DFT results

In2SbAlN4 (I-4), at the lattice parameters of In2GaAlN4 by DFT (PBEsol) → DOS within ~0.2 eV of EF 0.229 states/eV per atom
LaLuH6 (R-3m) by DFT (LDA) (remark: doubtful) → DOS within ~0.2 eV of EF 0.049 states/eV per atom